clean MgO(100), surface Mg atom (bonded to 5 O; 2.2 Å below the adsorbate-free surface's top heavy atom) beside the adsorbed product of the step SiMe3(NMe2) → SiMe3* + NMe2*, coverage 0.71 per nm² by r2SCAN ΔSCF on r2SCAN+rVV10 geometries (remark: its lab check passed, but had no case like this; the product may have lower forms) → core-level Mg 2p3/2 binding-energy shift (relative to the substrate's own line) 0.44 eV, initial-state part of the Mg 2p3/2 shift (relative to the substrate's own line) 0.46 eV, final-state (screening) part of the Mg 2p3/2 shift (relative to the substrate's own line) -0.02 eV